Computed values

We ran transition-state theory on optB88-vdW//r2SCAN+rVV10 on Mo(CO)6 adsorbed on a full inhibitor layer of pivalic acid (bound by tBuCOOH + NH2* → C5H9O2* + NH3; 3.4 per nm²), less one molecule per cell, on amorphous Si3N4 with 4.3 NH2 and 4.3 NH per nm² (1.16 nm² cell, gas at 10 Pa) (remark: not checked against measurements; one patch of a glass that a learned potential made; the slab has a lower form; with estimated vibrations) and found that its log10 of the equilibrium fractional coverage of the molecular (non-dissociated) precursor state at 250 °C, ignoring its reactions is -5.5.